First-principles data

We ran r2SCAN-D4/SMD//B3LYP-D4 with no outer waters on [Ce(H3SiO4)(H2O)7]³⁺(aq) + H3SiO4⁻(aq) ⇌ [Ce(H3SiO4)2(H2O)6]²⁺(aq) + H2O (ligand, in any protonation state: silicate) (remark: the same calculation in ωB97M-V/SMD missed its lab check; the method's mean absolute error on like measurements is 10.1 log units) and found that its common logarithm of the equilibrium binding constant at 25 °C is 21.0. We ran PW6B95-D3(BJ)//ωB97X-D3(BJ) on the product complex of the gas-phase reaction Mo(N(CH3)2)4 + cyclo[NHSiH2NHSiH2] → Mo(cyclo[NSiH2NHSiH2])(N(CH3)2)3 + HN(CH3)2 (singlet; second reactant: a molecular model of a silazane ring of two Si; surface modeled: silicon nitride) (remark: not checked against measurements; a structure keeps a stray imaginary mode) and found that its H − H(separated reactants) at 298 K is -43.3 kJ mol⁻¹. We ran r2SCAN ΔSCF on r2SCAN+rVV10 geometries on an O atom (in C10H10O3Sc; bonded to C and O; accepting an H bond from O; one of 2 alike) of the adsorbed product of the step O-Sc(C5H5)2* + O3 → O-Sc(C5H5)(C5H5O3)* (earlier: ScCp3 binds at O-H and loses Cp as CpH) on α-cristobalite SiO2(101) with 4.9 single silanols per nm² (coverage 0.61 per nm²) (remark: its lab check passed, but had no case like this; the product may have lower forms; less sure, as electrons probably drifted into a level that the hole pulls down) and found that its binding energy Eb of the oxygen 1s level with respect to the vacuum level of the surface without adsorbates (calibrated to one measured line) is 538.70 eV, its O 1s BE shift from the substrate signal is 0.73 eV and its final-state relaxation term in BE(O 1s) − BE(substrate O 1s) is -0.91 eV. When a Si atom (bonded to 3 Cl and Si, and to O of the surface) of intact adsorbed Si2Cl6 on (0001) surface of β-Si3N4 with OH and NH coverages of 6.0 and 6.0 nm⁻² (adsorption density 0.67 nm⁻²) is calculated with r2SCAN+rVV10 (remark: the surface is metastable, as it has a lower form; partly dissociated, with a bond stretched by over 18%; a bond of the surface opens), the minimum bond distance r_min(Si–Cl) is 2.06 angstrom, the largest bonded Si–Cl distance is 2.47 angstrom, the bond length d(Si-Si) is 2.36 angstrom, the silicon–oxygen bond distance to the surface is 1.65 angstrom and the height along the surface normal, measured from the adsorbate-free slab's topmost heavy atom is 1.6 angstrom. We ran r2SCAN meta-GGA on near-interface H interstitial in Si2N2O/Si(001) (0.5 Å into Si from interface 1, q=+1 bonding 1 Si, q=-1 bonding 1 Si, EF at VBM(Si), H2 molecule reservoir) (remark: one site in one model; not converged with the cell's size; not checked against measurements) and found that its formation energy for a defect charge of -1 is 1.15 eV. When the V-O pair (V on Cu's site and interstitial O) in Cu [Fm-3m] (108-site supercell, 4.09 Å apart, sharing 1 host neighbour, O beside 6 Cu) is calculated with PBEsol on rescaled r2SCAN geometries (remark: not checked against measurements), the pair binding energy (positive when binding is favorable) is 0.036 eV. When the post-reaction complex of the gas-phase protolysis GeCl2(NH2)2 + NH3 → GeCl(NH2)3 + HCl (spin singlet) is calculated with ωB97X-D3(BJ), the Ge-Cl internuclear distance for the bond broken in going from reactants to products is 3.54 angstrom, the Ge-Cl Mayer bond order (bond broken by the reaction) is 0.08, the H-N internuclear distance for the bond broken in going from reactants to products is 1.69 angstrom, the H-N Mayer bond order (bond broken by the reaction) is 0.13, the distance between the Ge and N atoms that become bonded in the reaction is 1.84 angstrom and the MBO(Ge–N) for the bond formed during the reaction is 1.01. We ran r2SCAN meta-GGA on decohesion at a (0001) layer of iron atoms substituting for ruthenium in ruthenium [P6_3/mmc, no. 194] (iron sheet concentration 3.95/nm², equivalent to 1 in every 4 primitive planar cells, neutral supercell, split at an interlayer distance of 2.13 Å) and found that its largest site magnetic moment with the two halves pulled rigidly apart by 0.25 Å is 2.99 μ_B, its largest site magnetic moment with the two halves pulled rigidly apart by 0.45 Å is 3.07 μ_B, its largest site magnetic moment with the two halves pulled rigidly apart by 0.54 Å is 3.09 μ_B, its largest site magnetic moment with the two halves pulled rigidly apart by 0.65 Å is 3.12 μ_B, its largest site magnetic moment with the two halves pulled rigidly apart by 0.9 Å is 3.15 μ_B and its largest site magnetic moment with the two halves pulled rigidly apart by 1.4 Å is 3.18 μ_B. We ran PBEsol on HSE06 geometries on the Al_Zr–C_O pair in HZO [Pc, no. 7] (polar orthorhombic phase, Hf and Zr in alternate (001) planes, charge 0, spin 1/2, on the O site with 1 Hf and 2 Zr at a mean 2.11 Å, about C1 symmetry, nucleus: C with 1 O at 1.48 Å, 1 Al at 1.94 Å and 1 Hf at 2.31 Å, part of the defect and with the most spin) and found that its ¹³C Fermi contact term a is 66.3 MHz, its b(¹³C) (where A∥ = a + 2b) is 62.1 MHz and its N↑ − N↓ in the atom's Voronoi cell is 0.698 electrons. When a regular Si-Si bond with added H and NH2 near the interface of nitrided SiO2 on Si(001) (at a depth of 1.2 Å in the Si from interface 1) is calculated with HSE06 hybrid DFT (remark: one site in one model; a metastable level; a lower structure may be missing; this method missed its lab check), the +2/+1 trap level above the silicon valence band edge is 0.25 eV. When the Bi_Hf defect in hafnon (hafnium silicate) (charge 0, spin 1/2, about D2d symmetry, nucleus: O with 1 Si at 1.62 Å and 2 Hf at 2.09 to 2.29 Å, 4.57 Å from the atom with the most spin, mean of 4 alike) is calculated with HSE06 hybrid DFT, the ¹⁷O A_iso is -5.85 MHz, the ¹⁷O anisotropic hfi parameter (A∥ − a)/2 is -2.70 MHz, the N↑ − N↓ in the atom's Voronoi cell is 0.015 electrons, the s contribution to the site's PAW-sphere spin magnetisation is 0.001 electrons and the integrated p spin density inside the atomic PAW sphere is 0.013 electrons. We ran LAK on r2SCAN geometries on a Zn atom (bonded to 4 O; 2.45 Å from the defect) at interstitial H (charge -1; as a hydroxyl; nearest metals Ga at 2.4 Å, Zn at 2.4 Å, Zn at 2.8 Å, Zn at 3.0 Å and Zn at 3.1 Å) in amorphous Ga-Zn mixed oxide with a molar Ga-to-Zn ratio of 1:5 (remark: such values missed their lab check; a learned potential made the glass; metals trap two of the electrons, and in HSE06 such forms are almost never as stable as charge +1; includes a lasting rearrangement of the glass) and found that its ⁶⁷Zn NMR quadrupolar coupling parameter C_Q is 19.2 MHz. We ran transition-state theory on HSE06-D3(BJ)//r2SCAN+rVV10 on the reaction O-H* + SiH3Me → O-SiH2Me* + H2 (first ligand exchange) on hydroxylated α-Al2O3(0001) with 15.3 bridging OH per nm² (A_cell = 1.37 nm²) (remark: r2SCAN+rVV10 missed its lab check on barriers; a higher saddle may lie on the way) and found that its log10 of the first-order rate constant in s⁻¹ for barrier crossing from the adsorbed state at 300 °C is 0.9 and its log10 of the first-order rate constant in s⁻¹ for barrier crossing from the adsorbed state at 400 °C is 2.4. We ran rev-vdW-DF2 on the splitting of an acac ligand from adsorbed Ir(acac)3, giving adsorbed Ir(acac)2 and co-adsorbed acac, on the iridium (211) surface precovered with 5.5 NH per square nanometre (1.82 nm² cell, acac: acetylacetonate) (remark: this method missed its lab check on clean surfaces' barriers; the layer rearranges into a higher form than its reference, and a lower one may exist; the search may have missed a lower arrangement of the layer; DFT didn't follow the whole path; the clean surface's value is doubtful; it binds differently on the clean surface) and found that its ΔETS relative to the clean surface (gas-phase reference for both) is 2.68 eV. When the Al_Ga–F_i pair in IGZO [P2/m, no. 10] (cation-ordered cell, M = 1 μB at charge 0, M = 0 μB at charge -1) is calculated with DD-r2SCAN (remark: such values missed their lab check), the reorganization energy in charge state 0, from the optimized geometry of charge state -1 is 1.19 eV, the SHR in charge state 0, from the geometry of charge state -1 is 44, the ħΩ (charge 0, 0/-1 configuration coordinate) is 23 meV, the reorganization energy in charge state -1, from the optimized geometry of charge state 0 is 1.52 eV, the SHR in charge state -1, from the geometry of charge state 0 is 50 and the ħΩ (charge -1, 0/-1 configuration coordinate) is 27 meV. When a Ga dangling bond (backed by two As and one O) with Si in place of the Ga (charge +2; 0.9 Å into the In0.5Ga0.5As from the interface; nearest its centre are Si at 0.0 Å, O at 1.6 Å and As at 2.3 Å) in a stack of overlayer of Al2O3 on (001)-oriented In0.5Ga0.5As terminated by cations is calculated with PBEsol on HSE06 geometries (remark: atoms' shifts narrowly missed their lab check; one small model of the interface; the alloy is an ordered stand-in; includes a wider rearrangement of the stack; the defect has rebonded away from its first site), the defect-induced initial-state O 1s core-level shift for one atom 4.2 Å from the defect center is 0.32 eV, the defect-induced initial-state Ga 2p core-level shift for one atom 4.3 Å from the defect center is 0.47 eV, the defect-induced initial-state As 3d core-level shift for one atom 4.4 Å from the defect center is 0.39 eV and the defect-induced initial-state O 1s core-level shift for one atom 4.4 Å from the defect center is 0.42 eV. When interstitial H near the β-Ga2O3(-201)/a-Al2O3 interface (0.2 Å into the β-Ga2O3 from interface 1, bonded to 1 O at charge +1, bonded to 3 Al at charge -1, Fermi level at the VBM of β-Ga2O3, against H2 molecules) is calculated with HISS (remark: one site in one model; not checked against measurements), the formation energy for a defect charge of 0 is 2.84 eV and the formation energy for a defect charge of -1 is 6.22 eV. We ran rev-vdW-DF2 on RuCp2 adsorbed on Al-terminated RuAl(100) precovered with 2.5 (Cp) per nm² (slab cell with a surface area of 1.61 nm²) (remark: this method missed its lab check on clean surfaces) and found that its E_ads (negative if bound) is -0.64 eV and its shift in adsorption energy vs. the clean surface (positive if weaker) is -0.10 eV. When a C atom (in C4H10Ga; bonded to 2 H, C and Ga; one of 2 alike) of reacted GaEt3 (split into C4H10Ga (on Al and N) and C2H5 (on Al)) on pristine AlN(10-10) (adsorption density 1.08 nm⁻²) is calculated with PBEsol ΔSCF on r2SCAN+rVV10 geometries (remark: not checked against measurements; other products may be lower), the C 1s core-level shift vs. C bonded to 2 H, C and Ga in gas-phase GaEt3 is -0.17 eV. When the gas-phase dissociative ionization e⁻ + Hdmap → CH3CH(CH2)OH + NMe2⁺ (rearranged) + 2 e⁻ (parent molecule: 1-dimethylamino-2-propanol) is calculated with CCSD(T)//ωB97X-D3(BJ), the 0 K thermochemical threshold energy is 9.22 eV. When a C atom (in C5H5Co; bonded to H, 2 C and Co; one of 5 alike) of the adsorbed product of the step O-H* + CoCp2 → O-Co(C5H5)* + CpH on hydroxylated monoclinic HfO2(-111), with 2.3 terminal OH and 2.3 bridging OH per nm² (coverage 0.76 per nm²) is calculated with r2SCAN+rVV10 (remark: the product may have lower forms), the interatomic distance between bonded C and H atoms is 1.09 angstrom, the shortest C–C bond length is 1.42 angstrom, the length of the longest carbon–carbon bond is 1.44 angstrom, the interatomic distance between bonded C and Co atoms is 2.08 angstrom and the height along the surface normal, measured from the adsorbate-free slab's topmost heavy atom is 1.1 angstrom. We ran optB88-vdW on rev-vdW-DF2 geometries on an ordered monolayer of the carboxylic acid C19H38O2 (R-COOH → RCOO* + ½ H2, R = octadecyl) on bare WC(0001), ending in W (coverage 4.55 molecules nm⁻², 1 per surface cell) (remark: not checked against measurements; a carboxylate has bent over, and binds through its carbon too) and found that its energy of reaction per attached molecule starting from the unfunctionalised substrate and the gas (negative if downhill) is -4.12 eV. We ran GGA-PBEsol on the band of the symmetric Hf-O stretch of O bonded to Hf and three La (mixed with the La-O stretch of O bonded to Hf and three La; one mode per cell) at the reacting site after the step O-H* + O-HfCl3* → (O)2HfCl2* + HCl (earlier: HfCl4 binds at O-H and loses Cl as HCl) on hydroxyl-covered (0001) facet of hexagonal-phase La2O3 (10.0 OH/nm²) (1.2 nm² per periodic cell) (remark: such values missed their lab check in r2SCAN+rVV10; one of several forms of this termination; the product may have lower forms) and found that its ν̃_harm is 651 cm^-1. We ran r2SCAN + T-matrix and Boltzmann transport on the Ru_In defect in c-indium oxide (indium site with S6 site symmetry, charge +2, 3 unpaired electrons, no scattering by free carriers) (remark: this method missed its lab check on dopants that give free carriers; the defect's scattering is probably a little low; leaves out scattering by the defect's spin or reorientation; the change in the bonds probably reaches beyond the atoms calculated) and found that its lattice thermal conductivity at 300 K for a defect concentration of 1 × 10¹⁷ cm⁻³ is 13.4 W/(m·K), its κL at 300 K with 1 × 10¹⁸ defects/cm³ is 13.4 W/(m·K), its lattice heat conductivity for 1 × 10¹⁹ defects per cubic centimeter at 300 K is 13.3 W/(m·K), its κL at 300 K with 1 × 10²⁰ defects/cm³ is 12.4 W/(m·K) and its κ_lat(300 K) at a defect concentration of 1×10²¹ cm⁻³ is 9.00 W/(m·K).